With r²SCAN+rVV10, we obtain for a Pca2_1 HfO2 (001) slab in vacuum (6 cation layers) (polar axis c, with 2 × (O replaced by 2 F) on each face per 26 Å² cell, faces named by its polarization as cut) (remark: not checked against measurements; the film left that phase as it relaxed, and what it became depends on the search) a ⟨M–F⟩ bond length of 2-coordinated F at the positive polar (P⁺) termination of 2.10 angstrom, a mean Bader charge of 2-coordinate fluorine at the positively polarised face of -0.74 e, a ⟨M–O⟩ bond length of 3-coordinated O at the positive polar (P⁺) termination of 2.06 angstrom and a mean Bader charge of 3-coordinate oxygen at the positively polarised face of -1.28 e.